Calculated properties

Co₂Se in Cmcm, constrained to the Co₂Te lattice; PBEsol+DMFT; largest lasting moment of a d shell in the paramagnet 0.592 μB; largest instantaneous moment of a d shell 1.588 μB; mass enhancement of the quasiparticles 1.944